{"compound": "CrTaO2(OH)4", "space_group": "P1", "method": "DFT (r2SCAN)", "E_form [eV/atom]": -1.9}
{"compound": "HgCuTl4O4", "space_group": "C2/c", "method": "r²SCAN+rVV10", "E_form [eV/atom]": -0.6}
{"compound": "K2TeOF4", "space_group": "Cmcm", "method": "r²SCAN+rVV10", "E_form [eV/atom]": -2.5}
{"compound": "D1a Ni4Mo", "method": "DFT-PBE", "E_form [eV/atom]": -0.1}